DFT results

crystal  system  theory  remark  stacking energy relative to AcBbA BcCaB [meV per unit cell]
bilayer of α-In2Se3-type In2S3 (fourfold side down) on α-In2Se3-type In2S3 (fourfold side up) midway between AcBbA BcCaB and AcBbA CaAbC stacking  at -4% biaxial strain, sites lettered from the bottom, anions in capitals  HSE06-D3(BJ) on r²SCAN+rVV10 geometries  not checked against measurements; a layer's own planes slip at some shifts, so it may keep its form only by symmetry; sensitive to the layer spacing, which this method didn't relax  21.78